When gaseous SeMe(iPr)⁺ (doublet, cation of: isopropyl(methyl)selenium) is calculated with ωB97X-D3(BJ), the shortest Se-C distance (center to ligand) is 1.910 Å, the longest Se-C distance (center to ligand) is 1.948 Å and the C-Se-C angle is 101 degrees.

We ran rev-vdW-DF2 on r2SCAN+rVV10 geometries on the reaction Si-N + H2O → Si-OH + H-N of one molecule with one Si-N bond in amorphous SiOCN with 11% H (modelled as Si40O40N18C10H14) (at one 1.76 Å bond picked as typical, with the attacked Si bonded to 2 O and 2 N, and the leaving N to 3 Si at angles of 119° and 124° to the bond) (remark: barely checked against measurements; the glass is a bond-switching model; probably about 0.2 eV too low, to judge by coupled cluster on molecules; includes a lasting rearrangement of the glass) and found that its transition-state energy (relative to the free gas and the empty glass) is 1.41 eV.